Calculated properties

ReOs₃Ir₃ (P6₃/m) | r2SCAN meta-GGA | atomic volume: 14.1 A^3/atom